First-principles data

compound  symmetry  case  functional  remark  result
a-GaZnO (Ga:Zn = 5:1)  -  O atom (bonded to 3 Ga at 1.82 to 1.99 Å), pristine structure from quench run 4  LAK on r²SCAN geometries  such values missed their lab check; a learned potential made the glass  ¹⁷O C_Q 4.40 MHz
GaN(10$\bar{1}$0), clean surface  -  band of the umbrella of CH3 bonded to N (the lower in wavenumber of 2 such; one mode per cell) at the reacting site after the step SiMe3(NMe2) → SiMe3* + NMe2*, A$_{cell}$ = 1.0 nm²  rev-vdW-DF2  not checked against measurements; the product may have lower forms  out-of-plane IR intensity per cell 0.0 km/mol
2H-AlN  -  titanium–yttrium complex (Ti$_{\mathrm{Al}}$–Y$_{\mathrm{Al}}$), charge -1, spin 1, about Cs symmetry, nucleus: Al with 4 N at 1.85 to 1.92 Å, 2.87 Å from the atom with the most spin, mean of 2 alike  r²SCAN on HSE06 geometries  the isotropic part lacks core polarization  ²⁷Al Fermi contact coupling A$_{iso}$ 6.04 MHz; ²⁷Al dipolar hyperfine coupling b (A$_{∥}$ = a$_{iso}$ + 2b) 0.41 MHz
TaB$_{2}$  P6/mmm  zirconium diffusion by exchange with a vacancy, substituting for Ta, as a complex with a vacant Ta site  PBEsol on r²SCAN geometries  not checked against measurements  E$_{b}$(solute–vacancy), with E$_{b}$ > 0 for attraction 0.00 eV